Calculated properties

amorphous phase of In-Ga-Zn-O with 4:2:3 cation stoichiometry, O atom (bonded to 1 In and 3 Zn; 3.74 Å from the defect) at an O vacancy (charge 0; the missing O was bonded to 1 In, 1 Ga and 1 Zn; nearest metals Ga at 1.7 Å, Zn at 1.9 Å, In at 2.4 Å, Zn at 3.0 Å and Zn at 3.5 Å) by r²SCAN (remark: such values missed their lab check; a learned potential made the glass; the sign means little, as η is near 1) -> ¹⁷O quadrupole coupling constant (C_Q) -2.07 MHz, electric field gradient asymmetry parameter 0.93
amorphous In-Ga-Zn oxide (In:Ga:Zn = 3:1:1), O atom (bonded to 3 In and 1 Zn; 3.12 Å from the defect) at an O vacancy with one H 2.7 Å away (charge -1; as H on metal; the missing O was bonded to 4 In; the metals nearest to the vacant site are In at 1.9 Å, In at 2.3 Å, In at 2.6 Å, In at 2.7 Å and In at 2.8 Å) by r²SCAN (remark: such values missed their lab check; a learned potential made the glass; it may ionize in a larger cell; metals trap two of the electrons, and in HSE06 such forms are almost never as stable as charge +1) -> ¹⁷O quadrupole coupling constant (C_Q) -2.68 MHz, electric field gradient asymmetry parameter 0.83
amorphous phase of In-Ga-Zn-O with 1:3:6 cation stoichiometry, O atom (bonded to 1 Ga and 2 Zn at 1.85 to 1.97 Å) (the higher in coupling of 2 such), quenched sample no. 6, free of defects by r²SCAN (remark: such values missed their lab check; a learned potential made the glass) -> ¹⁷O quadrupole coupling constant (C_Q) 4.37 MHz, electric field gradient asymmetry parameter 0.20
amorphous Ga-Zn oxide (Ga:Zn = 1:5), O atom (bonded to 1 Ga and 2 Zn at 1.83 to 2.02 Å), defect-free, quenched sample 6 by HSE06 on r2SCAN geometries (remark: such values missed their lab check; a learned potential made the glass; the sign means little, as η is near 1) -> ¹⁷O quadrupole coupling constant (C_Q) -3.93 MHz
amorphous phase of In-Ga-Zn-O with 2:1:2 cation stoichiometry, O atom (bonded to 2 In and 1 Zn; 3.29 Å from the defect) at an O vacancy holding two H (charge 0; as two H on metals; the missing O was bonded to 2 In and 1 Zn; nearest metals Zn at 2.0 Å, In at 2.1 Å, Zn at 2.9 Å, In at 3.1 Å and Zn at 3.4 Å) by HSE06 on r2SCAN geometries (remark: such values missed their lab check; a learned potential made the glass; includes a lasting rearrangement of the glass; the sign means little, as η is near 1) -> ¹⁷O quadrupole coupling constant (C_Q) -3.47 MHz
amorphous oxide of In and Zn in the atomic ratio 2:1, O atom (bonded to 3 In and 1 Zn; 3.56 Å from the defect) at interstitial H (charge -1; as a hydroxyl; nearest metals Zn at 2.5 Å, Zn at 2.6 Å, In at 2.7 Å, In at 2.8 Å and In at 2.9 Å) by r²SCAN (remark: such values missed their lab check; a learned potential made the glass; metals trap two of the electrons, and in HSE06 such forms are almost never as stable as charge +1; includes a lasting rearrangement of the glass; the sign means little, as η is near 1) -> ¹⁷O quadrupole coupling constant (C_Q) -0.78 MHz, electric field gradient asymmetry parameter 0.94
amorphous oxide of In and Zn in the atomic ratio 1:5, O atom (bonded to 1 In and 3 Zn; 3.21 Å from the defect) at an O vacancy (charge 0; the missing O was bonded to 4 Zn; nearest metals Zn at 1.6 Å, Zn at 1.7 Å, Zn at 1.8 Å, Zn at 2.5 Å and In at 3.0 Å) by HSE06 on r2SCAN geometries (remark: such values missed their lab check; a learned potential made the glass; it may ionize in a larger cell) -> ¹⁷O quadrupole coupling constant (C_Q) 2.24 MHz
amorphous In-Zn oxide (In:Zn = 1:2), O atom (neighbours Zn at 1.90 Å (which has 4 O), Zn at 1.92 Å (4 O), Zn at 1.96 Å (4 O), Zn at 2.16 Å (4 O); 3.8 Å from the defect) at an O vacancy holding one H (charge -1; as H on metal; the missing O was bonded to 2 In and 2 Zn; nearest metals Zn at 1.9 Å, In at 1.9 Å, Zn at 2.4 Å, In at 2.6 Å and Zn at 3.0 Å) by r²SCAN (remark: such values missed their lab check; a learned potential made the glass; it may ionize in a larger cell; metals trap two of the electrons, and in HSE06 such forms are almost never as stable as charge +1) -> ¹⁷O quadrupole coupling constant (C_Q) 3.09 MHz, electric field gradient asymmetry parameter 0.50
amorphous oxide of In and Ga in the atomic ratio 1:5, O atom (bonded to 1 In and 2 Ga; 3.82 Å from the defect) at an O vacancy holding two H (charge +2; as one H on metal and a hydroxyl; the missing O was bonded to 1 In and 2 Ga; nearest metals Ga at 1.8 Å, Ga at 1.9 Å, In at 2.5 Å, Ga at 3.2 Å and Ga at 3.6 Å) by r²SCAN (remark: such values missed their lab check; a learned potential made the glass) -> ¹⁷O quadrupole coupling constant (C_Q) 5.15 MHz, electric field gradient asymmetry parameter 0.48
amorphous In-Ga oxide (In:Ga = 3:1), O atom (bonded to 2 In and 1 Ga; 3.26 Å from the defect) at an O vacancy (charge +2; the missing O was bonded to 2 In and 1 Ga; nearest metals Ga at 2.0 Å, In at 2.5 Å, In at 3.0 Å, In at 3.2 Å and Ga at 3.4 Å) by HSE06 on r2SCAN geometries (remark: such values missed their lab check; a learned potential made the glass; includes a lasting rearrangement of the glass) -> ¹⁷O quadrupole coupling constant (C_Q) 5.58 MHz
amorphous oxide of In and Zn in the atomic ratio 1:3, O atom (bonded to 2 In and 2 Zn; 3.06 Å from the defect) at an O vacancy (charge +2; the missing O was bonded to 4 Zn; nearest metals Zn at 1.9 Å, Zn at 2.1 Å, Zn at 2.4 Å, Zn at 2.9 Å and Zn at 2.9 Å) by LAK on r2SCAN geometries (remark: such values missed their lab check; a learned potential made the glass) -> ¹⁷O quadrupole coupling constant (C_Q) -1.09 MHz
a-Ga₂O₃, O atom (bonded to 3 Ga; 2.92 Å from the defect) at an O vacancy (charge 0; the missing O was bonded to 3 Ga; nearest metals Ga at 1.4 Å, Ga at 1.5 Å, Ga at 2.3 Å, Ga at 3.3 Å and Ga at 3.3 Å) by r²SCAN (remark: such values missed their lab check; a learned potential made the glass) -> ¹⁷O quadrupole coupling constant (C_Q) 5.46 MHz, electric field gradient asymmetry parameter 0.30
amorphous oxide of Ga and Zn in the atomic ratio 5:1, O atom (bonded to 2 Ga and 1 Zn; 2.71 Å from the defect) at an O vacancy holding one H (charge -1; as H on metal; the missing O was bonded to 3 Ga; nearest metals Ga at 1.6 Å, Ga at 2.1 Å, Ga at 2.2 Å, Zn at 3.2 Å and Ga at 3.6 Å) by HSE06 on r2SCAN geometries (remark: such values missed their lab check; a learned potential made the glass; metals trap two of the electrons) -> ¹⁷O quadrupole coupling constant (C_Q) 5.93 MHz
amorphous phase of In-Ga-Zn-O with 3:2:1 cation stoichiometry, O atom (bonded to 3 In and 1 Ga; 3.59 Å from the defect) at interstitial H (charge -1; as H on metal; nearest metals In at 1.8 Å, Ga at 2.4 Å, Ga at 2.9 Å, In at 2.9 Å and Zn at 3.0 Å) by LAK on r2SCAN geometries (remark: such values missed their lab check; a learned potential made the glass; usually not the lowest form at this charge) -> ¹⁷O quadrupole coupling constant (C_Q) 2.41 MHz
amorphous oxide of In and Ga in the atomic ratio 1:1, O atom (bonded to 1 In and 2 Ga at 1.85 to 2.16 Å), quenched sample no. 8, free of defects by r²SCAN (remark: such values missed their lab check; a learned potential made the glass; the sign means little, as η is near 1) -> ¹⁷O quadrupole coupling constant (C_Q) 4.60 MHz, electric field gradient asymmetry parameter 1
amorphous oxide of Ga and Zn in the atomic ratio 1:2, O atom (bonded to 2 Ga and 1 Zn at 1.82 to 2.00 Å), quenched sample no. 3, free of defects by r²SCAN (remark: such values missed their lab check; a learned potential made the glass) -> ¹⁷O quadrupole coupling constant (C_Q) 5.77 MHz, electric field gradient asymmetry parameter 0.44
amorphous phase of In-Ga-Zn-O with 2:1:3 cation stoichiometry, O atom (bonded to 3 In and 1 Zn; 3.75 Å from the defect) at interstitial H (charge -1; as a hydroxyl; nearest metals Zn at 2.4 Å, Ga at 2.4 Å, In at 2.6 Å, In at 2.8 Å and Zn at 3.0 Å) by r²SCAN (remark: such values missed their lab check; a learned potential made the glass; metals trap two of the electrons, and in HSE06 such forms are almost never as stable as charge +1) -> ¹⁷O quadrupole coupling constant (C_Q) 2.63 MHz, electric field gradient asymmetry parameter 0.54
amorphous In-Ga-Zn oxide (In:Ga:Zn = 1:1:4), O atom (bonded to 1 In and 3 Zn; 3.26 Å from the defect) at an O vacancy holding one H (charge +1; as H on metal; the missing O was bonded to 1 Ga and 2 Zn; nearest metals Ga at 1.8 Å, Zn at 2.1 Å, Zn at 2.8 Å, Zn at 3.2 Å and Zn at 3.3 Å) by r²SCAN (remark: such values missed their lab check; a learned potential made the glass) -> ¹⁷O quadrupole coupling constant (C_Q) 3.73 MHz, electric field gradient asymmetry parameter 0.79
amorphous phase of In-Ga-Zn-O with 2:1:1 cation stoichiometry, O atom (bonded to 1 In and 2 Zn; 2.63 Å from the defect) at an O vacancy (charge 0; the missing O was bonded to 3 In and 1 Zn; nearest metals Zn at 1.5 Å, In at 2.1 Å, In at 2.1 Å, In at 2.6 Å and In at 3.5 Å) by r²SCAN (remark: such values missed their lab check; a learned potential made the glass; it may ionize in a larger cell) -> ¹⁷O quadrupole coupling constant (C_Q) 3.40 MHz, electric field gradient asymmetry parameter 0.32
amorphous In-Ga oxide (In:Ga = 1:2), O atom (bonded to 2 In and 1 Ga; 3.51 Å from the defect) at an O vacancy holding two H (charge +2; as one H on metal and a hydroxyl; the missing O was bonded to 2 In and 1 Ga; nearest metals Ga at 1.9 Å, In at 2.3 Å, In at 2.4 Å, In at 3.4 Å and Ga at 3.5 Å) by HSE06 on r2SCAN geometries (remark: such values missed their lab check; a learned potential made the glass; includes a lasting rearrangement of the glass) -> ¹⁷O quadrupole coupling constant (C_Q) 6.50 MHz
amorphous oxide of Ga and Zn in the atomic ratio 1:1, O atom (bonded to 2 Ga and 2 Zn; 3.53 Å from the defect) at interstitial H (charge -1; as H on metal; nearest metals Zn at 1.6 Å, Zn at 1.8 Å, Ga at 3.1 Å, Ga at 3.2 Å and Zn at 3.3 Å) by r²SCAN (remark: such values missed their lab check; a learned potential made the glass; usually not the lowest form at this charge) -> ¹⁷O quadrupole coupling constant (C_Q) 1.73 MHz, electric field gradient asymmetry parameter 0.47
amorphous phase of In-Ga-Zn-O with 10:1:1 cation stoichiometry, O atom (bonded to 4 In; 3.95 Å from the defect) at an O vacancy holding one H (charge +1; as H on metal; the missing O was bonded to 1 In, 1 Ga and 1 Zn; nearest metals Ga at 1.8 Å, Zn at 2.0 Å, In at 2.2 Å, In at 3.3 Å and In at 3.7 Å) by r²SCAN (remark: such values missed their lab check; a learned potential made the glass; the structure isn't a minimum in HSE06) -> ¹⁷O quadrupole coupling constant (C_Q) -3.58 MHz, electric field gradient asymmetry parameter 0.72
amorphous oxide of Ga and Zn in the atomic ratio 2:1, O atom (bonded to 1 Ga and 2 Zn; to 2 Ga and 2 Zn without the defect; 2.35 Å from the defect) at an O vacancy (charge +2; the missing O was bonded to 2 Ga and 2 Zn; nearest metals Ga at 2.1 Å, Zn at 2.2 Å, Ga at 2.4 Å, Ga at 3.5 Å and Zn at 3.5 Å) by HSE06 on r2SCAN geometries (remark: such values missed their lab check; a learned potential made the glass; includes a lasting rearrangement of the glass; the sign means little, as η is near 1) -> ¹⁷O quadrupole coupling constant (C_Q) -4.19 MHz
amorphous oxide of In and Ga in the atomic ratio 2:1, O atom (bonded to 4 In; 3.18 Å from the defect) at an O vacancy with one H 2.6 Å away (charge -1; as H on metal; the missing O was bonded to 2 In and 1 Ga; the metals nearest to the vacant site are In at 1.4 Å, In at 1.9 Å, Ga at 2.2 Å, In at 3.4 Å and In at 3.4 Å) by LAK on r2SCAN geometries (remark: such values missed their lab check; a learned potential made the glass; metals trap two of the electrons, and in HSE06 such forms are almost never as stable as charge +1) -> ¹⁷O quadrupole coupling constant (C_Q) 1.67 MHz
amorphous phase of In-Ga-Zn-O with 1:3:2 cation stoichiometry, O atom (bonded to 2 Ga and 1 Zn; 3.76 Å from the defect) at interstitial H (charge -1; as a hydroxyl; nearest metals Ga at 2.4 Å, Ga at 2.7 Å, Ga at 2.7 Å, Zn at 2.7 Å and Zn at 2.7 Å) by r²SCAN (remark: such values missed their lab check; a learned potential made the glass; metals trap two of the electrons, and in HSE06 such forms are almost never as stable as charge +1; includes a lasting rearrangement of the glass; the sign means little, as η is near 1) -> ¹⁷O quadrupole coupling constant (C_Q) -4.23 MHz, electric field gradient asymmetry parameter 0.94
amorphous phase of In-Ga-Zn-O with 1:4:1 cation stoichiometry, O atom (bonded to 1 In, 2 Ga and 1 Zn; 2.60 Å from the defect) at an O vacancy (charge 0; the missing O was bonded to 3 Ga and 1 Zn; nearest metals Ga at 1.4 Å, Ga at 1.8 Å, Ga at 2.4 Å, Zn at 2.5 Å and Ga at 3.7 Å) by LAK on r2SCAN geometries (remark: such values missed their lab check; a learned potential made the glass) -> ¹⁷O quadrupole coupling constant (C_Q) 2.40 MHz
amorphous In-Ga-Zn oxide (In:Ga:Zn = 4:1:1), O atom (bonded to 3 In and 1 Ga; 3.84 Å from the defect) at an O vacancy holding one H (charge -1; as H on metal; the missing O was bonded to 4 In; nearest metals In at 1.6 Å, In at 2.0 Å, In at 2.3 Å, In at 2.7 Å and In at 3.8 Å) by LAK on r2SCAN geometries (remark: such values missed their lab check; a learned potential made the glass; it may ionize in a larger cell; metals trap two of the electrons, and in HSE06 such forms are almost never as stable as charge +1) -> ¹⁷O quadrupole coupling constant (C_Q) -2.25 MHz
amorphous phase of In-Ga-Zn-O with 2:3:1 cation stoichiometry, O atom (bonded to 1 In and 2 Ga at 1.86 to 2.08 Å), quenched sample no. 3, free of defects by r²SCAN (remark: such values missed their lab check; a learned potential made the glass) -> ¹⁷O quadrupole coupling constant (C_Q) 4.30 MHz, electric field gradient asymmetry parameter 0.46
a-In₂O₃, O atom (bonded to 4 In; 2.98 Å from the defect) at an O vacancy (charge 0; the missing O was bonded to 4 In; nearest metals In at 1.9 Å, In at 2.1 Å, In at 2.3 Å, In at 2.8 Å and In at 3.9 Å) by LAK on r2SCAN geometries (remark: such values missed their lab check; a learned potential made the glass; the structure isn't a minimum in HSE06; it may ionize in a larger cell) -> ¹⁷O quadrupole coupling constant (C_Q) 4.66 MHz
amorphous InGaZnO4 (cooled at 3 K/ps), O atom (bonded to 1 In, 1 Ga and 1 Zn; 2.98 Å from the defect) at an O vacancy with one H 3.6 Å away (charge -1; as H on metal; the missing O was bonded to 2 In and 1 Zn; the metals nearest to the vacant site are Zn at 1.4 Å, Ga at 1.5 Å, In at 2.4 Å, Zn at 2.9 Å and Zn at 3.5 Å) by LAK on r2SCAN geometries (remark: such values missed their lab check; a learned potential made the glass; metals trap two of the electrons, and in HSE06 such forms are almost never as stable as charge +1) -> ¹⁷O quadrupole coupling constant (C_Q) 3.96 MHz
amorphous oxide of In and Zn in the atomic ratio 5:1, O atom (bonded to 4 In; 3.20 Å from the defect) at interstitial H (charge -1; as H on metal; nearest metals In at 1.8 Å, In at 1.9 Å, Zn at 2.2 Å, Zn at 3.5 Å and In at 3.5 Å) by r²SCAN (remark: such values missed their lab check; a learned potential made the glass; usually not the lowest form at this charge) -> ¹⁷O quadrupole coupling constant (C_Q) 1.41 MHz, electric field gradient asymmetry parameter 0.89